DFT results

According to PBEsol, the (001) surface of beta-FeB [Pnma] (5.9 Å film) has a work function Φ of 4.81 eV. Experiment gives FeB (Pnma) a work function of 3.6 eV.
At the WC level, the (010) surface of lautite (CuAsS) [Pnma] (7.5 Å film) shows a work function Φ of 5.05 eV.
At the PBEsol level, the (11-20) surface plane of CIn2O [#187] (slab thickness = 5.8 Å) shows a work function Φ of 4.74 eV.
At the r²SCAN level, the (111) surface plane of bcc tungsten (slab thickness = 5.5 Å) shows a work function Φ of 4.20 eV. In the lab, it shows a work function of 4.4 eV ((111) face, effective thermionic value, recommended, thermionic emission).
According to AM05, the (001) surface of rock-salt TiN [Fm-3m] (17.0 Å film) has a work function Φ of 2.84 eV. When TiN (Fm-3m) is measured, the work function is 3.74 eV (approximate value).
According to r²SCAN, the (10-10) surface plane of lutetium monosulfide [#194] (slab thickness = 15.7 Å) has a work function Φ of 3.83 eV.
According to PBEsol, the (001) surface plane of MoSi6W2 [#21] (slab thickness = 6.6 Å) has a work function Φ of 4.35 eV.
According to HSE06, a sheet of Hf4S3Te5 (remark: doubtful: the step to a band edge, which was taken from another method's bands, may not hold here) has a work function Φ of 4.79 eV.
According to PBEsol, the (100) surface plane of Co3Fe [#10] (slab thickness = 8.4 Å) has a work function Φ of 4.47 eV.
According to optB88-vdW, O substituting for N (next to 2 B) in a sheet of AlBN2 (on 1 of 16 sublattice sites) has a work function Φ of 2.15 eV.
According to LDA, a neutral vacant Ga site (next to 1 Ga and 3 Te) in a sheet of Ga2SeTe (cell size N_atoms = 36) (remark: doubtful) has a work function Φ of 4.82 eV.
At the PBEsol level, the (111) surface plane of fluorite-type cobalt disilicide (slab thickness = 12.2 Å) shows a work function Φ of 5.05 eV. In the lab, CoSi2 (Fm-3m) shows a work function of 4.62 eV (polycrystal).
According to PBEsol+SOC, a film with its surfaces parallel to the (001) planes of MoW (roughly 13 Å in thickness, corresponding to a {110} face of the cubic parent) has a work function Φ of 4.78 eV.
At the PBEsol level, the (110) surface of HfZrNbN3 [I4mm] (8.9 Å film) shows a work function Φ of 2.56 eV.
According to r²SCAN, the (100) surface plane of HfMo2Si4Ti [#12] (slab thickness = 6.3 Å) has a work function Φ of 3.93 eV.
At the PBE level, the (010) surface of VW2Si6 [C2/m] (9.0 Å film) shows a work function Φ of 4.28 eV.